{"formula": "TiHfCN", "sg": "P4mm", "xc": "HISS", "DOS near EF (about ±0.4 eV) [states/eV per atom]": 0.209}
{"formula": "Hf₄MoPd(110) surface", "sg": "P4/mmm, #123", "case": "11.7 Å thick film", "xc": "r2SCAN", "DOS near EF (about ±0.2 eV) [states/eV per atom]": 1.122}
{"formula": "molybdenum phosphide", "sg": "P3m1, #156", "case": "tantalum on the molybdenum site, 1 out of 18", "xc": "r2SCAN+SOC", "DOS near EF (about ±0.4 eV) [states/eV per atom]": 0.404}
{"formula": "Mg₂Rh(110) surface", "sg": "I4/mmm, #139", "case": "4.5 Å thick film", "xc": "r2SCAN", "workfunction [eV]": 4.0}
{"formula": "Hf₂Sn₃Se₁₀", "sg": "C2/m, #12", "case": "2D slab, 1L", "xc": "r2SCAN+D3(BJ)", "VBM depth below vacuum [eV]": 6.2}
{"formula": "CsCl-type ruthenium aluminide", "case": "cadmium on the ruthenium site, 1 out of 16", "xc": "r2SCAN", "DOS near EF (about ±0.4 eV) [states/eV per atom]": 0.642}
{"formula": "Cd4ZnSTe4", "sg": "R3m", "case": "(11-20) surface, 8.9 Å film", "xc": "r2SCAN", "VBM depth below vacuum [eV]": 5.6}
{"formula": "ordered Hg₀.₅Zn₀.₅Te", "sg": "P3m1, #156", "xc": "r2SCAN", "calculated largest energy gap near the Fermi level [eV]": 0.278, "calculated energy separation between the highest filled and lowest empty states [eV]": 0.278}
{"formula": "TaMoSi(100) surface", "sg": "Pnma, #62", "case": "13.6 Å thick film", "xc": "AM05", "remark": "doubtful: it includes the strain energy of another functional's geometry", "surface energy [J/m^2]": 3.4}
{"formula": "Y₆BiP₂Te₃", "sg": "P-1, #2", "xc": "PBEsol", "DOS near EF (about ±0.4 eV) [states/eV per atom]": 0.328}
{"formula": "Ce₂Ni₂Sn(010) surface", "sg": "Immm, #71", "case": "11.5 Å thick film", "xc": "PBEsol", "net spin moment [Bohr magnetons per atom]": 0.2}
{"formula": "HfMnIrRh", "sg": "F-43m, #216", "case": "neutral manganese-on-rhodium antisite defect, 32-atom simulation cell", "xc": "PBEsol", "DOS near EF (about ±0.4 eV) [states/eV per atom]": 0.515, "spin polarization near EF [%]": 26.95, "total magnetic moment per cell [μ_B]": 38.17, "maximum spin magnetic moment on a single atom [μ_B]": 3.857}